Computed values

Calculations on the gas-phase oxidative addition CoCp(CO) + SiH2Cl2 → CoH(SiHCl2)Cp(CO) with ωB97X-D3(BJ) yield a net atomic charge of Co in the product from Hirshfeld population analysis of -0.03 e.